DFT results

* ZnAg3 in P63/mmc: GGA-PBEsol volume per atom 16 Å³/atom